First-principles data

According to harmonic transition-state theory on RPBE//rev-vdW-DF2, the elementary step CH2C(O)CHC(CH2)O* + * → CH2C(O)CHC(CH)O* + H* on Ru(10-11) has a log10(kf/s⁻¹) at 200 °C of 3.9, a log10(kf/s⁻¹) at 300 °C of 5.5, a log10(kf/s⁻¹) at 400 °C of 6.7 and a base-10 logarithm of the per-site reverse rate constant in s⁻¹ at 300 °C and unit coverages of 7.0.
According to r²SCAN+rVV10, rutile TiO2 with 2 Ti replaced by Y and 1 oxygen vacancy in a supercell of 8 formula units (energetically preferred among sampled configurations, (110) thin film coherent with IrO2, Cm structure, axes a ≤ b of the rutile parent cell) (remark: not checked against measurements; the rutile cell is partly reconstructed; functionals disagree on how polar it is; for one orientation of the dopants; the cell is polar, so this may be a frozen ferroelectric's response; undoped rutile TiO2 comes out much too soft; includes local shifts around the defects) has an ionic contribution to the polarization based on formal charges of 2.9 μC cm⁻².
According to ωB97X-D3(BJ), gaseous GaH3(PH3) (name: trihydrido(phosphine)gallium) has a central atom–ligand distance d(Ga–H) of 1.574 Å, a R_Ga–P of 2.514 Å, a hydrogen–gallium–hydrogen angle of 118 ° and a H-Ga-P bond angle of 97 °.
At the transition-state theory on r²SCAN+rVV10 level, (cyclopentadienyl)tris(dimethylamido)hafnium adsorbed on a full inhibitor layer of HCOOH (bound by HCOOH + OH* → CHO2* + H2O; 4.1 per nm²) on a-SiO2 with a surface OH coverage of 4.1 per nm² (1.45 nm² supercell) (remark: not checked against measurements; one patch of a glass that a learned potential made; the slab has a lower form; with estimated vibrations) shows a log10(k_des/s⁻¹) for molecular desorption at 150 °C of 12.5.
At the r²SCAN with HSE06 band edges level, manganese at an interstitial site in sinoite (Si2ON2) (remark: a lower state may be missing) shows a q_max (stable charge states) of 2 e and a minimum stable charge state of -3 e.
At the r²SCAN+rVV10 level, a Cl atom (in ClH3NSi; bonded to Si) of the adsorbed product of the step N-SiHCl2* + NH3 → N-SiHCl(NH2)* + HCl (earlier: SiHCl3 binds at N-H and loses Cl as HCl) on β-Si3N4(0001) surface with 6.0 NH2 and 6.0 NH groups per nm² (surface concentration Γ = 0.67 nm⁻²) (remark: the product may have lower forms) shows an interatomic distance between bonded Cl and Si atoms of 2.09 Å and a height h above the top non-H atom of the adsorbate-free slab of 2.6 Å.
At the r²SCAN-D4//ωB97X-D3(BJ) level, the gas-phase dissociative electron attachment e⁻ + IrClBr3 → IrBr3 + Cl⁻ (remark: not checked against measurements; a ground state's spin is unsure) shows a 0 K thermochemical limit for the reaction of -1.10 eV.
According to r²SCAN+rVV10, the band of the Al-O stretch of OH bonded to two Al (mixed with the motion of the slab's own bonds; one mode per cell) at the reacting site before the step O-HfCl3* + H2O → O-HfCl2(OH)* + HCl (earlier: HfCl4 binds at O-H and loses Cl as HCl) on hydroxylated alpha-Al2O3 (0001) carrying 15.3 × 10¹⁴ bridging OH/cm² (cell area 1.4 nm²) (remark: such values missed their lab check in r2SCAN+rVV10; less sure, as it couples to atoms that were held) has a band position (harmonic approximation) of 701 1/cm and a harmonic frequency with H replaced by D of 665 1/cm.